Simulation summary

With r2SCAN, we obtain for a Co atom occupying a Ca lattice site (Co_{Ca}) in CaF2 (Fm-3m, #225) (remark: this charge state isn't settled) a nearest-neighbour distance d_NN of Co (neighbour: F), charge -3 of 2.48 Å and a magnitude of the Co displacement from its lattice site for defect charge -3 of 1.03 Å.

Calculations on the reaction O-Ni(C5H5)* + H2O → O-Ni(OH)* + CpH (co-reactant's ligand exchange; following O-H* + NiCp2 → O-Ni(C5H5)* + CpH; the grafted Ni is bonded to one O of the surface) on α-cristobalite SiO2(101) surface with a single-silanol density of 4.9 nm⁻² (1.63 nm² simulation cell) with HSE06-D3(BJ)//r2SCAN+rVV10 (remark: not checked against measurements) yield a binding energy before reaction (negative if bound) of -0.79 eV, an overall reaction energy, from separated reactants to separated products of 0.64 eV, a reaction energy ΔE, separated reactants → adsorbed products (before desorption) of 0.18 eV and an energy of desorption of the gaseous product of 0.45 eV.

With RPBE//rev-vdW-DF2, we obtain for the reaction TiCpCl3* → Ti(cyclo[CCHCHCHCH])Cl3* + H* on Al-terminated γ-TiAl(110) precovered with 5.8 C2H5 per nm² (periodic surface cell of 1.37 square nanometres) (remark: the surface itself rearranges; may include a further rebuilding of the surface) a transition-state energy relative to the gas-phase reactant of 4.71 eV.

Calculations on a N atom occupying an O lattice site (N_{O}) in alpha-quartz GeO2 (P3121, #152) (total magnetic moment 2 μB for q = +1 and 1 μB for q = 0) with HSE06 (remark: the same atoms are lower as another defect; such energies were too low in their lab check) yield a vertical emission energy for radiative electron capture at charge state +1 of 2.42 eV, a vertical excitation energy from the defect level to the CBM, initial charge state 0 of 5.51 eV, a vertical PL energy, valence band hole captured by the defect at q = 0 of 0.07 eV and a Franck-Condon photoionization energy for hole release from charge +1 of 3.17 eV.

With HISS, we obtain for P_Si + H near the HfSiO4/Si(001) interface (3.2 Å deep in Si, interface 1, top HfSiO4/Si(001) interface) (remark: one site in one model; its depth differs with its charge; not checked against measurements) a H binding energy at fixed charge state q = +1 (free-atom reference, positive = bound) of 1.28 eV, an E_b vs. free H atom (E_F = E_V of Si, positive if bound) of 2.73 eV and a H binding energy with respect to the isolated atom, Fermi energy at the centre of the Si band gap (positive if binding is favourable) of 2.02 eV.

Calculations on the gas-phase ligand exchange TaH3F2 + SiH4 → TaH4F + SiH3F with ωB97X-D3(BJ) yield a length of the newly formed Ta–H bond in the first product of 1.76 Å, a Mayer bond order of the new Ta-H bond in the first product of 0.97, a Hirshfeld charge of Ta in the first product of 0.68 e, a length of the newly formed Si–F bond in the second product of 1.61 Å, a Mayer bond order of the new Si-F bond in the second product of 1.06 and a net charge on Si in the second product from Hirshfeld population analysis of 0.43 e.

With RPBE//r2SCAN+rVV10, we obtain for the reaction Zn* + 2 F* → Zn vacancy + ZnF2(g) at a top Zn atom (originally bonded to 5 F) on ZnF2 surface with (101) orientation (in-plane supercell area: 1.32 nm2) (remark: not checked against measurements) an energy change on desorption of the etch product of 2.06 eV.

With HSE06 ΔSCF on r2SCAN geometries, we obtain for a Zn atom (neighbours O at 1.92, 2.00 and 2.05 Å; H at 1.69 Å; nearest metal Zn at 3.03 Å; 1.69 Å from the defect) at an O vacancy holding one H (charge +1; as H on metal; the missing O was bonded to 1 Ga and 3 Zn; nearest metals Zn at 1.8 Å, Zn at 1.8 Å, Zn at 2.2 Å, Ga at 2.7 Å and Zn at 3.3 Å) in amorphous In-Ga-Zn oxide (In:Ga:Zn = 1:1:2) (remark: not checked against measurements; a learned potential made the glass; without the cell's charged background, about 0.2 eV higher per unit of positive charge) a Zn 2p chemical shift in binding energy, referenced to the average of all Zn sites in the defect-free film of 0.24 eV.

With optB88-vdW//rev-vdW-DF2, we obtain for CHCHCC on Al-terminated Ni2Al3(10-11) (remark: the same calculation in rev-vdW-DF2 missed its lab check) an E_f (vs. CH4(g), H2(g)) of 4.63 eV.

Calculations on vanadium (V, which isn't a vacancy) on Zr's site in monoclinic ZrO2 (P21/c) (net spin 1 μB at charge 0 and 2 μB at charge -1) with DD-r2SCAN (remark: the host also self-traps holes; such values missed their lab check) yield a vertical PL energy, valence band hole captured by the defect at q = -1 of 1.53 eV and a Franck-Condon photoionization energy for hole release from charge 0 of 4.18 eV.

With PBEsol, we obtain for wurtzite Al0.75Sc0.25N co-doped with 2.08% C and 2.08% O on the anion sublattice (unstressed, one Al36Sc12CN46O SQS, +P to −P along the lowest unconstrained path located, 48 f.u. switched) (remark: not checked against measurements) a ferroelectric switching barrier of 64.7 meV per formula unit.

Calculations on a Se atom occupying an O lattice site (Se_{O}) in monoclinic HfO2 (charge +3, spin 1/2, on the O site with 3 Hf at a mean 2.08 Å, about C1 symmetry, nucleus: O with 4 Hf at 2.11 to 2.27 Å, 2.89 Å from the atom with the most spin) with r2SCAN on HSE06 geometries (remark: this charge is never the stable one; in a test radical the isotropic part was over 25% off the all-electron value) yield an isotropic hyperfine parameter a for ¹⁷O of -9.32 MHz and an anisotropic part b of the ¹⁷O hyperfine interaction (A∥ = a_iso + 2b) of -3.51 MHz.

With HSE06 on r2SCAN+rVV10 geometries, we obtain for a bilayer of GaSe-type GaInTe2 (Te-Ga-In-Te from the bottom) in AbbA CaaC stacking (sites lettered from the bottom, anions in capitals) (remark: not checked against measurements) a computed E_g of 1.55 eV.

Calculations on a defect pair of a Sc atom occupying a Si lattice site and a F atom occupying a C lattice site (Sc_{Si}–F_{C}) in 4H-CSi (P63mc, #186) (4H polytype, charge -1, spin 1/2, on the hexagonal site of Si and the quasi-cubic site of C, about Cs symmetry, nucleus: Si with 4 C at 1.84 to 1.89 Å, 5.16 Å from the atom with the most spin, mean of 2 alike) with DD-PBE0 on HSE06 geometries (remark: the isotropic part lacks core polarization) yield a Fermi-contact hyperfine coupling a for silicon-29 of -8.72 MHz and a ²⁹Si anisotropic hyperfine parameter b (with A∥ = a + 2b) of -0.96 MHz.

Calculations on CHCHCCH(O)CH2CHCC* dissociation into CHCHCCHO* and CH2CHCC* on Rh(100) with RPBE//rev-vdW-DF2 (remark: not checked against measurements) yield a reaction energy with each species adsorbed separately of -0.79 eV.

With RPBE//rev-vdW-DF2, we obtain for atomic hydrogen on the (110) surface of molybdenum precovered with 2.3 ethylcyclopentadienyl groups per square nanometer (periodic surface cell of 1.75 square nanometres) (remark: the same calculation in rev-vdW-DF2 missed its lab check on clean surfaces; the clean surface's cell may differ in width) a change in E_ads with respect to the pristine surface (positive = less strongly bound) of 0.19 eV.

With DD-PBE0 on HSE06 geometries, we obtain for a defect pair of a Mg atom occupying an Al lattice site and a Cl atom occupying an O lattice site (Mg_{Al}–Cl_{O}) in sapphire (Al2O3) (charge +1, spin 1/2, about C1 symmetry, nucleus: Al with 6 O at 1.82 to 2.03 Å, 1.86 Å from the atom with the most spin) (remark: this charge is never the stable one; the isotropic part lacks core polarization) a ²⁷Al isotropic hyperfine coupling constant of -29.2 MHz and a ²⁷Al anisotropic hyperfine constant b (A∥ = a + 2b) of 1.05 MHz.

Calculations on the aqueous cleavage of the Si-P bond of SiH2(OH)-PH2 (a cluster model of phosphorus-doped silicon) by HF with H3O⁺ (3 more explicit waters, c(etchant) = 1 mol/L, etchant preassembled, direct reaction with no adduct, alternative to the lowest route found) with r2SCAN-D4/SMD//B3LYP-D4 (remark: this method missed its lab check; rough, as a constrained structure stands in for a saddle) yield a Gibbs free energy of activation ΔG‡ at 25 °C for the greatest climb from the reactants or any previously reached minimum of 59.8 kJ mol⁻¹.

With r2SCAN, we obtain for P on In's site in zinc-blende InP (F-43m) (net spin 1 μB at charge +1 and 0 μB at charge 0, in a metastable form at charge 0) (remark: such values missed their lab check) an emission bandwidth at 0 K for hole capture by a center of charge 0 of 0.14 eV.

With HSE06 at r2SCAN's lattice, we obtain for a defect pair of interstitial H and interstitial H (H_{i}–H_{i}) in TeZn (charge 0, close to 4̄2m (D_2d) point symmetry) a hydrogen–hydrogen bond distance in the defect centre (cell of 64 sites, Brillouin zone sampled at one point) of 0.750 Å.

With PBEsol ΔSCF on HSE06+D3(BJ) geometries, we obtain for a Mo atom (bonded to 5 S at 2.35 to 2.39 Å; 2.4 Å from the defect's centre; 3.0 Å into the monolayer MoS2 from the other interface) at an S vacancy (charge -1; spin moment 1 μB; 1.5 Å into the monolayer MoS2 from the interface) in a stack of amorphous SiO2 on monolayer MoS2 (remark: atoms' shifts narrowly missed their lab check; one small model of the interface; includes a wider rearrangement of the stack; atoms move off their sites) an initial-state part of the Mo 3d shift (relative to the mean line inside the monolayer MoS2 without the defect) of -0.65 eV and a final-state (screening) part of the Mo 3d shift (relative to the mean line inside the monolayer MoS2 without the defect) of -0.10 eV.

With RPBE on r2SCAN+rVV10 geometries, we obtain for one rhenium atom on an unsupported 1H-WSe2 monolayer with two neighbouring columns of selenium removed (remark: not checked against measurements; leaving the opening costs more) an activation energy for penetration of the sheet from the site where it lands of 0.74 eV.

With r2SCAN+rVV10, we obtain for Sr-Ta co-doped Pbcn HfO2 (6.25 cat.% Sr, 12.5 cat.% Ta) (0 GPa, Hf26Ta4Sr2O64 quasirandom supercell, single configuration) an effective coordination number of tantalum of 5.6, an average length of bonds to Ta of 1.985 Å, an effective coordination number of hafnium of 5.8, an average length of bonds to Hf of 2.084 Å, an effective coordination number of strontium of 6.5 and an average length of bonds to Sr of 2.429 Å.

With r2SCAN, we obtain for interstitial Cd in amorphous Si3N4 (total cell charge +1, mean over cells of the lowest-energy site) (remark: a learned potential made the glass; the guest binds to a flaw of the glass in some cells; charge or spin leaves the guest in some cells) a Bader effective charge of Cd, positive for electron loss of 0.94 e and a spin moment of the whole cell (N↑ − N↓) of 1 μB.

Calculations on detachment of the CCHCHCHCH ring from Ir(cyclo[CCHCHCHCH])(C2H4)2* on Ir(100), with the ring and Ir(C2H4)2 both remaining adsorbed with RPBE//rev-vdW-DF2 (remark: an adsorbate's ring lies on the surface, and has nearly left its metal) yield a transition-state energy relative to the adsorbed reactant of 0.47 eV.

With r2SCAN, we obtain for Al2Au (Fm-3m, #225) (C1 fluorite lattice, fully relaxed shear along [110] on the (001) plane) (remark: past the first instability in r2SCAN) a lowest phonon frequency on a small supercell's q-grid at shear strain γ = 14% (zone-center acoustic modes omitted, negative for an unstable mode) of 1.15 THz and a lowest phonon frequency on a small supercell's q-grid at shear strain γ = 22.8% (zone-center acoustic modes omitted, negative for an unstable mode) of -0.47 THz.

Calculations on the reaction Si-H* + Zr(NEtMe)4 → Si-NEtMe* + ZrH(NEtMe)3 (ligand's swap with surface hydrogen) on H-terminated Si(100)-(2×1) with one H per dimer atom (computational cell spanning 1.18 nm^2) with r2SCAN+rVV10 yield a change in zero-point energy upon adsorption, before any reaction of 0.00 eV and a ΔE_ZPE of reaction, separated products minus separated reactants of -0.02 eV.

With r2SCAN, we obtain for an O atom (bonded to 1 In and 2 Ga; 2.83 Å from the defect) at interstitial H (charge -1; as H on metal; nearest metals Ga at 1.5 Å, Ga at 2.6 Å, Ga at 2.7 Å, In at 2.8 Å and Ga at 3.1 Å) in amorphous In-Ga mixed oxide with a molar In-to-Ga ratio of 1:5 (remark: such values missed their lab check; a learned potential made the glass; usually not the lowest form at this charge; includes a lasting rearrangement of the glass) a nuclear quadrupole coupling constant C_Q of ¹⁷O of 3.05 MHz and a quadrupole asymmetry parameter η of 0.43.

Calculations on the gas-phase dissociation Mo(C2Me2)(CO)5 → Mo(CO)5 + MeC≡CMe (C2Me2: 2-butyne) with B2GP-PLYP-D3(BJ)//ωB97X-D3(BJ) (remark: not checked against measurements) yield a bond cleavage energy at 0 K of 1.22 eV.

With r2SCAN+rVV10, we obtain for a short-circuited V(001)/PbTiO3(001)/V(001) capacitor with a tetragonal P4mm film (16 cation planes thick, ending in TiO2 below and PbO above, bcc V strained to fit the film, abrupt single-domain model, at the top electrode) (remark: this method missed its lab check; the electrode is strained by up to 7.9%; carriers spilled into the film in r2SCAN+rVV10, so barriers and fields reflect a pinned band edge, not the interface; electrons in the film probably pin an interface's barrier; sensitive to the k-mesh; includes any change in the interface's bonding) a change in electron Schottky barrier height on polarization reversal (P away from minus toward the electrode) of -0.06 eV.

With optB88-vdW//rev-vdW-DF2, we obtain for the reaction HCN* → CH* + N* on Al/Ru-terminated RuAl(110) (remark: not checked against measurements) a reaction energy with each species adsorbed separately of -0.34 eV.

With rev-vdW-DF2, we obtain for atomic oxygen incorporated interstitially just below the Si-terminated (021) facet of ZrSi2 (axes c < a < b, the most weakly bound atom of an adsorbed layer of 9.8 O atoms/nm² (6 per cell), with the others left on the surface, most stable site up to 2.58 Å deep) (remark: this method missed its lab check on pure metals; metastable, as a structure with a displaced host atom lies lower) an energy with respect to surface-adsorbed O of 0.44 eV.